Pmc21 MgZnO₂ doped with 1.3×10^21 cm^-3 W on Mg sites (6.25% substitution), ordered alloy, periodic array of neutral dopants, at the undoped r2SCAN lattice, lowest competing form, site symmetry m; r²SCAN (remark: not checked against measurements); energy relative to the preferred form with site symmetry m 0.11 eV; mean nearest-neighbor distance of W 2.023 Å; shortest nearest-neighbor distance of W 1.941 Å; longest nearest-neighbor distance of W 2.268 Å; displacement of W from the lattice site 0.38 Å; magnetic moment per dopant 2.82 μB
germanium monovacancy near the interface of SiO₂ with the (001) face of germanium, Ge side of interface 1, 2.0 Å in, site bound to 4 Ge; TASK (remark: one site in one model; not converged with the cell's size; the same calculation in HSE06 missed its lab check); transition level above valence band of Ge (0/-2) 0.02 eV
dicobalt hexacarbonyl tert-butylacetylene adsorbed on bare β-Si3N4(0001), molecularly adsorbed at 0.67 per nm²; rev-vdW-DF2//r²SCAN+rVV10 (remark: not checked against measurements; partly dissociated, with a bond stretched by over 18%; the surface is metastable, as it has a lower form; at best metastable, as a reacted form is lower in r2SCAN+rVV10; a bond of the surface opens); adsorption energy (negative if bound) -6.78 eV
reaction Hf(N(CH3)2)2CpN* → Hf(N(CH3)2)CpN* + N(CH3)2* on Hf/N-terminated HfN(100); RPBE//rev-vdW-DF2 (remark: this method puts whole depositions too far uphill); reaction energy (each species adsorbed separately) -0.57 eV
alpha-Al₂O₃ (R3̄c), ruthenium interstitial, charge -1, spin 1/2, about C1 symmetry, nucleus: O with 3 Al at 1.80 to 1.97 Å, 2.77 Å from the atom with the most spin; DD-PBE0 on HSE06 geometries (remark: this charge is never the stable one); isotropic ¹⁷O hyperfine coupling a -84.2 MHz; axial ¹⁷O hyperfine coupling b (A∥ = a + 2b) -7.78 MHz; quadrupole coupling eQVzz/h of ¹⁷O 2.58 MHz; net spin on the atom (in its Voronoi cell) 0.068 electrons
bare NiAl(110), ordered monolayer of the sulfonic acid C8H18O3S (R-SO3H → RSO3* + ½ H2, R = octyl), 4.33 molecules per nm², 1 per cell; rev-vdW-DF2 (remark: not checked against measurements); reaction energy per molecule (from the uncoated surface and the gas, negative if favourable) -2.42 eV; reaction energy per area (from the uncoated surface and the gas, negative if favourable) -10.5 eV/nm²; work function of the uncoated surface 4.97 eV
TaN (P6̄m2), indium atom occupying a nitrogen lattice site; r²SCAN; Bader charge of In -0.66 e; magnetic moment of In 0 μB; relaxation volume 20.6 Å³; shortest In-Ta distance 2.43 Å; shortest In-N distance 2.97 Å
an intermediate of the gas-phase ligand exchange Mo(CH2CHCH2)Cp(CO)2 + GeH4 → MoHCp(CO)2 + GeH3CH2CHCH2, singlet, whose only reacting bonds are the old Mo-C and the new Mo-H; PBE0-D3(BJ)//ωB97X-D3(BJ) (remark: not checked against measurements); enthalpy at 298 K relative to the separated reactants 81.5 kJ/mol
monoclinic (P21/c) ZrO2 with La on 6.25% of the cation sites and compensating vacancies on 1.56% of the O sites, clamped to the polar phase's (001) plane at +3% biaxial strain, in its own lowest orientation, one quasi-random Zr30La2O63 cell; GGA-PBEsol (remark: not checked against measurements); energy relative to the polar Pca21 film -81.7 meV per formula unit
4H-SiC (P6₃mc), complex of a germanium atom occupying a silicon lattice site and an oxygen atom occupying a carbon lattice site, 4H polytype, charge +1, spin 1/2, on the hexagonal site of C and the quasi-cubic site of Si, about Cs symmetry, nucleus: Si with 4 C at 1.87 to 1.89 Å, 2.96 Å from the atom with the most spin, mean of 2 alike; r²SCAN on HSE06 geometries (remark: the isotropic part lacks core polarization); isotropic ²⁹Si hyperfine coupling a -34.5 MHz; axial ²⁹Si hyperfine coupling b (A∥ = a + 2b) -1.99 MHz
uncoated rutile-phase TiO₂(110), ordered monolayer of the sulfonic acid C12H26O3S (R-SO3H → RSO3* + H*, R = dodecyl, H* on a surface anion), 2-molecule cell, 5.23 molecules/nm²; rev-vdW-DF2 (remark: this kind of calculation missed its lab check; sensitive to the slab's thickness; not every molecule is bonded to the surface; protons moved, so the layer isn't quite the equation's product); monolayer thickness (from the uncoated surface's top atom to the molecules', not counting H) 16.5 Å
bare Ir(111), ordered monolayer of the carboxylic acid C12H22O2 (R-COOH → RCOO* + ½ H2, R = undec-10-enyl), 4.49 molecules per nm², 2 per cell; rev-vdW-DF2 (remark: not checked against measurements; a thicker slab probably binds a little more strongly); reaction energy per molecule (from the uncoated surface and the gas, negative if favourable) -1.60 eV; reaction energy per area (from the uncoated surface and the gas, negative if favourable) -7.2 eV/nm²
MoP (P-6m2), Cr migration by the vacancy mechanism, on Mo's site, paired with a vacancy of Mo; optB86b-vdW on r²SCAN geometries (remark: not checked against measurements); solute-vacancy binding energy (positive if they attract) 0.02 eV
YAG (Y₃Al₅O₁₂), calcium atom occupying an aluminum lattice site, substitutional site 16a, coordination number 6 with O ligands, mean bond length at the site 1.92 Å; HSE (remark: not checked against measurements); highest stable charge 1 e; lowest stable charge -1 e
amorphous gallium zinc oxide with an atomic Ga:Zn ratio of 2:1, Ga atom (bonded to 4 O; 3.33 Å from the defect) at interstitial H (charge -1; as H on metal; nearest metals Ga at 1.6 Å, Zn at 2.5 Å, Zn at 3.0 Å, Zn at 3.1 Å and Zn at 3.2 Å); HSE06 on r²SCAN geometries (remark: such values missed their lab check; a learned potential made the glass; usually not the lowest form at this charge); quadrupole coupling C_Q of ⁷¹Ga -15.6 MHz
(1̄11) facet of monoclinic HfO₂ hydroxylated to 2.3 terminal and 2.3 bridging OH sites per nm², band of the bend of OH bonded to two Hf (the highest in wavenumber of 3 such; one mode per cell) at the reacting site after the step O-H* + Si2Cl6 → O-Si(SiCl3)Cl2* + HCl (SiCl3 = trichlorosilyl), supercell cross-section 1.3 nm²; rev-vdW-DF2 (remark: not checked against measurements; the product may have lower forms); infrared intensity (per cell, field normal to the surface) 2.5 km/mol
hydroxylated monoclinic ZrO₂(001), with 7.5 bridging OH per nm², reaction O-H* + ZnEt2 → O-ZnEt* + C2H6 (first ligand exchange), slab area 1.07 nm² per cell; RPBE//r²SCAN+rVV10 (remark: not checked against measurements); adsorption energy before reaction (negative if bound) 0.52 eV; reaction energy (from the separated reactants to the separated products) -1.28 eV; reaction energy (from the separated reactants to the separated products, at the best site found) -1.24 eV; reaction energy (from the separated reactants to the adsorbed products, before desorption) -1.09 eV; desorption energy of the gaseous product -0.19 eV
AlAs (F-43m), Cu on Al's site at the Al core of the 30° Shockley partial, Burgers vector 1/6⟨112⟩, line along ⟨110⟩, glide plane (111), core structure: glide set, with its core atoms paired along the line, one defect per 16.1 Å of line; dielectric-dependent r²SCAN hybrid on r²SCAN geometries (remark: the same calculation in r2SCAN missed its lab check in Si); binding energy to the dislocation (positive if they attract, Fermi level at mid-gap, charge 0 at the core and -1 in the bulk) 1.52 eV
the gas-phase dissociative ionization e⁻ + MnCp(CO)2(CNMe) → MnCp(CO)(CNMe) + CO⁺ + 2 e⁻, CNMe: methyl isocyanide; B2GP-PLYP-D3(BJ)//ωB97X-D3(BJ) (remark: this method's mean absolute error is over its lab check's limit; the double hybrid and the other functionals disagree; a ground state's spin is unsure; spin-contaminated); thermochemical threshold energy at 0 K 17.62 eV
the gas-phase protolysis Hf(CH3O)4 + HCOOH → Hf(CH3O)3(HCOO) + CH3OH; ωB97M-V//ωB97X-D3(BJ) (remark: this method missed its lab check on transition metals' reaction enthalpies); reaction enthalpy at 298 K -34.1 kJ/mol; Gibbs energy of reaction at 100 °C and 1 bar -34.3 kJ/mol; Gibbs energy of reaction at 200 °C and 1 bar -35.2 kJ/mol; Gibbs energy of reaction at 300 °C and 1 bar -36.2 kJ/mol; Gibbs energy of reaction at 400 °C and 1 bar -37.4 kJ/mol
Ge, substitutional tungsten dopant, at the measured lattice, charge 0, spin 1, about Td symmetry, nucleus: W with 4 Ge at 2.48 Å, part of the defect and with the most spin; HSE (remark: transition-metal guests' couplings missed their lab check; much of the isotropic part may be the PAW potential's error; the PAW potential made test molecules' isotropic parts too large; the orbital term is left out, and may be large; the isotropic part lacks core polarization; in a test radical the isotropic part was over 25% off the all-electron value); isotropic ¹⁸³W hyperfine coupling a -39.2 MHz
MgO, complex of a titanium atom occupying a magnesium lattice site and a magnesium vacancy, charge -1, spin 1/2, about Cs symmetry, nucleus: O with 5 Mg at 2.11 to 2.16 Å and 1 Ti at 2.14 Å, 2.14 Å from the atom with the most spin; r²SCAN on HSE06 geometries; quadrupole coupling eQVzz/h of ¹⁷O -0.64 MHz; net spin on the atom (in its Voronoi cell) 0.004 electrons
clean (010) surface of β-Ga₂O₃, surface Ga atom (bonded to 3 O, and to O of the adsorbate; 0.1 Å below the adsorbate-free surface's top heavy atom) beside intact adsorbed acetylacetone (enol), adsorbed at an areal density of 0.73/nm²; r²SCAN ΔSCF on r²SCAN+rVV10 geometries (remark: its lab check passed, but had no case like this; the surface is metastable, as it has a lower form; at best metastable, as a reacted form is lower; a bond of the surface opens); core-level Ga 2p3/2 binding-energy shift (relative to the substrate's own line) -0.25 eV; initial-state part of the Ga 2p3/2 shift (relative to the substrate's own line) -0.28 eV; final-state (screening) part of the Ga 2p3/2 shift (relative to the substrate's own line) 0.03 eV
the gas-phase dissociation TiCl3(dmp) → TiCl2(dmp) + Cl, dmp: 3-dimethylaminopropyl; PBE0-D3(BJ)//ωB97X-D3(BJ) (remark: not checked against measurements); bond dissociation energy at 0 K 3.56 eV